We ran rev-vdW-DF2 on the Langmuir–Hinshelwood step NiCl2* + H* → NiCl* + HCl* on H-precovered (7.8 H per nm²), Si-terminated NiSi2(111) (1.15 nm² cell) (remark: the layer rearranges into a higher form than its reference, and a lower one may exist) and found that its Ni-Cl distance in the transition state (breaking bond) is 2.35 Å, its Cl-H distance in the transition state (forming bond) is 1.61 Å, its magnitude of the transition state's imaginary frequency (rigid slab) is 593 cm-1, its net Bader charge on the adsorbate in the transition state is -0.74 e and its zero-point correction to the forward barrier is -0.08 eV.